Formula, System, Method, Remark, Result
α-cristobalite SiO2(101) with 4.9 single silanols per nm², "band of the O-H stretch of hydrogen-bonded OH bonded to Hf and Si (one mode per cell) at the reacting site before the step O-HfCl3* + MeOH → O-HfCl2(OMe)* + HCl (earlier: HfCl4 binds at O-H and loses Cl as HCl), 1.6 nm² cell", rev-vdW-DF2, such values missed their lab check in r2SCAN+rVV10, harmonic wavenumber 3392 cm⁻¹
pristine InAs(110), "band of the antisymmetric Si-C stretch of CH3 bonded to Si (mixed with the rock of CH3 bonded to Si; one mode per cell) at the reacting site after the step SiMe3(NMe2) → SiMe3* + NMe2*, computational cell 1.6 nm² in area", r2SCAN+rVV10, the product may have lower forms, harmonic wavenumber 690 cm⁻¹; ω_harm (D in place of H) 545 cm⁻¹